We ran revPBE+D3(BJ) on a (110) slab of tetragonal indium aluminum antimonide (InAlSb2) [I-42d] (6.7 Å film) and found that its CBM depth below vacuum is 4.35 eV.
We ran PET-OMat-S (machine-learned potential) on LuSc3Os8 [P3m1] and found that its shear sound speed (polycrystalline) is 2.034 km s⁻¹ and its Debye temperature from elastic wave velocities is 265.6 K.
When the point defect Ti_Zr in hexagonal zirconium tribromide [P6_3/mcm] (1 in 6) is calculated with SCAN (remark: doubtful: the average over energy may be far from the value at the Fermi level itself, and can even change the other way), the average DOS within approximately ±0.4 eV of the Fermi level is 0.226 states/eV per atom and the near-EF spin polarization is 47.48 %.
We ran PET-MAD-S 1.6 (machine-learned potential) on a two-dimensional structure of orthorhombic silver(II) fluoride (1 layer) (remark: doubtful: it includes the strain energy of another functional's geometry) and found that its ΔHf is -1.19 eV atom⁻¹.
We ran PET-OMAD-S (machine-learned potential) on the β-NaFeO2-type lithium indium diselenide(010) surface (4.2 Å film) and found that its γ_surf is 0.37 J/m2.
We ran DFT-PBEsol on Ge substituting for Si (10-fold site) in CoNiSi4 [R-3m] (1 in 16) and found that its substitutional energy is 0.75 eV.
When the (100) surface of HfTiO4 [C2/m] (15.4 Å film) is calculated with DFT-PBE, the ionization energy is 6.03 eV.
We ran DFT-PBEsol on a (100) slab of monoclinic IrRh5 intermetallic [C2/m] (19.9 Å film) (remark: doubtful: it includes the strain energy of another functional's geometry) and found that its γ_surf is 2.45 J/m2.